4H-SiC (P63mc, no. 186), Ta-on-Si substitution, 4H polytype, charge 0, spin 1/2, on the quasi-cubic site of Si, about C1 symmetry, nucleus: Si with 4 C at 1.86 to 1.91 Å, 3.04 Å from the atom with the most spin by DD-PBE0 on HSE06 geometries (remark: not fully relaxed; the isotropic part lacks core polarization) -> isotropic hyperfine interaction with the ²⁹Si nucleus -76.6 MHz, ²⁹Si anisotropic HFCC A_aniso (A∥ = A_iso + 2A_aniso) -1.71 MHz